Computed values

Task: estimate the DFT (PBEsol) result for Rb6Li2Ag4Bi3Sb (Cm).
Answer: formation energy per atom -0.26 eV/atom